Computed values

formula  space group  method  result
Tl2AgAlCl6  P-3m1  r2SCAN+rVV10  nearest-neighbour bond length d(Al–Cl) 2.34 Å; nearest-neighbour bond length d(Ag–Cl) 2.71 Å; nearest-neighbour bond length d(Tl–Cl) 3.25 Å
LiNpS2  I41/amd  r2SCAN  nearest-neighbour bond length d(Li–S) 2.79 Å; nearest-neighbour bond length d(Np–S) 2.79 Å
PbCm2Si2S8  Cc  r2SCAN  nearest-neighbour bond length d(Si–S) 2.11 Å; minimum Cm–S interatomic distance 2.76 Å; nearest-neighbour bond length d(Pb–S) 2.84 Å
Ag1 Cr1 Sr1 Te3  P2₁/m  r2SCAN+rVV10  nearest-neighbour bond length d(Cr–Te) 2.73 Å; nearest-neighbour bond length d(Ag–Te) 2.78 Å; nearest-neighbour bond length d(Sr–Te) 3.36 Å
Ag1 Gd1 Si1  P-62m  r2SCAN  nearest-neighbour bond length d(Ag–Si) 2.71 Å; nearest-neighbour bond length d(Gd–Si) 2.96 Å
Ba1 Co1 O8 P2  R-3  r2SCAN+U  nearest-neighbour bond length d(P–O) 1.52 Å; nearest-neighbour bond length d(Co–O) 1.87 Å; nearest-neighbour bond length d(Ba–O) 2.81 Å
Ag2WTe4O12  C2/c  r2SCAN  nearest-neighbour bond length d(W–O) 1.76 Å; nearest-neighbour bond length d(Te–O) 1.85 Å; nearest-neighbour bond length d(Ag–O) 2.40 Å
TmB2C2  P4/mbm  r2SCAN  nearest-neighbour bond length d(B–C) 1.51 Å; nearest-neighbour bond length d(Tm–C) 2.64 Å